formula	space group	functional	cohesive energy in the random-phase approximation [eV atom⁻¹]	random-phase-approximation (RPA) formation energy [eV atom⁻¹]
Ca7 Ge3 N2	Cmmm	the RPA on formation and cohesion (on r²SCAN's orbitals)	3.40	-0.73